Simulation summary

At the rVV10 level, a two-dimensional crystal of W2ReS3Se3 (space group #8) (1L) shows a cleavage energy of 0.51 J/m².

At the r2SCAN+D4 level, a two-dimensional crystal of CdSbO2F (space group #11) (1L) shows a cleavage energy of 1.07 J/m².

At the rVV10 level, a sheet of Hf2Pt2S3Se5 (space group Cm) (1 layer) shows a cleavage energy of 0.44 J/m².

At the PET-MAD-S 1.6+D3(BJ) (machine-learned potential) level, a two-dimensional crystal of H4Al2Si2O9 (space group #1) (2-layer stack) shows a cleavage energy of 0.70 J/m².

According to rVV10, a two-dimensional crystal of AlB2N3 (space group #193) (1L) has a cleavage energy of 0.31 J/m².

According to r2SCAN+D3(BJ), a two-dimensional crystal of MgSnSi2O6 (space group #146) (3-layer stack) has a cleavage energy of 0.43 J/m².

According to r2SCAN+rVV10, a two-dimensional crystal of Ag2CrBr6 (space group #148) (1L) has a cleavage energy of 0.23 J/m².

At the PET-OMat-S+D3(BJ) (machine-learned potential) level, a sheet of GeSSe (space group P21/c) (1 layer) shows a cleavage energy of 0.29 J/m².

According to r2SCAN+rVV10, a two-dimensional crystal of ordered HfS1.75Se0.25 (space group #8) (2-layer stack) has a cleavage energy of 0.31 J/m².

According to LDA, a two-dimensional crystal of CoSe (space group #166) (2-layer stack) has a cleavage energy of 0.22 J/m².

At the HSE06+D3 level, a two-dimensional crystal of InSbSe3 (space group #156) (2-layer stack) shows a cleavage energy of 0.25 J/m².

According to LDA, a two-dimensional crystal of As5P (space group #39) (1L) has a cleavage energy of 0.46 J/m².

According to PET-OMAD-S+D3(BJ) (machine-learned potential), a sheet of Sc2Sb2Se3Te3 (space group Cm) (2 layers) has a cleavage energy of 0.82 J/m².

According to PET-OMat-S+D3(BJ) (machine-learned potential), a two-dimensional crystal of HfSn2S2Se4 (space group #12) (2-layer stack) has a cleavage energy of 0.36 J/m².

According to HSE06+D3, a two-dimensional crystal of Al2Se5 (space group #12) (4-layer stack) has a cleavage energy of 0.20 J/m².

According to PET-OMAD-S+D3(BJ) (machine-learned potential), a two-dimensional crystal of InSbSe (space group #6) (1L) has a cleavage energy of 0.50 J/m².